{"compound": "defect chalcopyrite cadmium aluminum sulfide", "system": "neutral aluminum vacancy (VAl)", "method": "r2SCAN", "M_tot(with vacancy) − M_tot(pristine) [μ_B]": 1}
{"compound": "Cr12Rh17", "space_group": "I-43m", "system": "neutral Cr vacancy", "method": "r2SCAN", "M_tot(with vacancy) − M_tot(pristine) [μ_B]": 1.56}
{"compound": "Sc3SiS2", "space_group": "Cmcm", "system": "neutral S vacancy", "method": "r2SCAN", "M_tot(with vacancy) − M_tot(pristine) [μ_B]": 0.00}
{"compound": "Na₂ZnSe₂", "space_group": "#72", "system": "neutral selenium vacancy (VSe)", "method": "r2SCAN+rVV10", "M_tot(with vacancy) − M_tot(pristine) [μ_B]": 0.00}
{"compound": "Ba₃P₆O₆N₈", "space_group": "#147", "system": "neutral barium vacancy (VBa)", "method": "r2SCAN", "M_tot(with vacancy) − M_tot(pristine) [μ_B]": 0.00}
{"compound": "Ba₄In₆O₁₃", "space_group": "#45", "system": "neutral oxygen vacancy (VO)", "method": "r2SCAN", "M_tot(with vacancy) − M_tot(pristine) [μ_B]": 0.00}
{"compound": "CaLa₅S₈", "space_group": "#82", "system": "neutral sulfur vacancy (VS)", "method": "r2SCAN", "M_tot(with vacancy) − M_tot(pristine) [μ_B]": 0.00}
{"compound": "Cu2B2Se3S", "space_group": "C2", "system": "neutral Cu vacancy", "method": "r2SCAN", "M_tot(with vacancy) − M_tot(pristine) [μ_B]": 0.00}
{"compound": "Zr₂InN MAX phase", "system": "neutral nitrogen vacancy (VN)", "method": "r2SCAN", "M_tot(with vacancy) − M_tot(pristine) [μ_B]": 0.00}
{"compound": "Zn₂Ge₃O₈", "space_group": "#212", "system": "neutral oxygen vacancy (VO)", "method": "r2SCAN", "M_tot(with vacancy) − M_tot(pristine) [μ_B]": 0.00}
{"compound": "La₃N₂", "space_group": "#166", "system": "neutral nitrogen vacancy (VN)", "method": "r2SCAN", "M_tot(with vacancy) − M_tot(pristine) [μ_B]": 0.00}
{"compound": "LuAuAl", "space_group": "P-62m", "system": "neutral Al vacancy", "method": "PBEsol", "M_tot(with vacancy) − M_tot(pristine) [μ_B]": 0.00}
{"compound": "ZnSiAsP", "space_group": "Cc", "system": "neutral Zn vacancy", "method": "r2SCAN", "remark": "unsure", "M_tot(with vacancy) − M_tot(pristine) [μ_B]": 0.00}
{"compound": "L10 iron palladium", "system": "neutral iron vacancy (VFe)", "method": "r2SCAN", "M_tot(with vacancy) − M_tot(pristine) [μ_B]": -3.04}
{"compound": "Mn₂Fe₃Ga₃", "space_group": "#8", "system": "neutral manganese vacancy (VMn)", "method": "r2SCAN", "M_tot(with vacancy) − M_tot(pristine) [μ_B]": 3.62}
{"compound": "double perovskite Ba₂NiOsO₆", "system": "neutral oxygen vacancy (VO)", "method": "r2SCAN", "M_tot(with vacancy) − M_tot(pristine) [μ_B]": 2}